DFT results

a-In-Ga-O (cation ratio In:Ga = 1:2), Ga atom (with a share of the trapped electrons; neighbours O at 1.89, 1.90 and 1.90 Å; nearest metal In at 2.70 Å; 1.47 Å from the defect) at an O vacancy (charge 0; the missing O was bonded to 1 In and 2 Ga; nearest metals Ga at 1.5 Å, In at 1.5 Å, Ga at 2.5 Å, Ga at 3.3 Å and In at 3.4 Å); r2SCAN ΔSCF (remark: not checked against measurements; a learned potential made the glass); Ga 2p XPS binding energy shift vs. the mean over Ga atoms in the defect-free film: -0.61 eV
ZnF₂(110) facet, reaction Zn(PEt3)* + 2 F* → Zn vacancy + ZnF2(PEt3)(g) at a top Zn atom (originally bonded to 5 F), cell area 1.65 nm²; ωB97M-V//r2SCAN+rVV10 (remark: not checked against measurements); E_des of the etch product: 4.83 eV
a 6-atom Re cluster on Co(0001), lowest form found, unreacted with the surface; r2SCAN+rVV10 (remark: this method missed its lab check; a larger cell may hold a lower, longer shape; the program warned about an electronic state); energy cost of splitting off one atom as an isolated adatom: 2.59 eV
rutile TiO2 with 1 In for Ti and 1 Cl for O in 16 formula units, lowest arrangement found, stress-free, space group Cm, the ideal rutile cell's axes a ≤ b; r2SCAN+rVV10 (remark: not checked against measurements; the rutile cell can't hold a distortion that may lower it; undoped rutile TiO2 comes out much too soft; includes local shifts around the defects); average polar displacement of Ti along a: 0.007 Å; average polar shift of Ti in the b direction: 0.033 Å; mean Ti polar displacement ⟨u_c⟩: 0.000 Å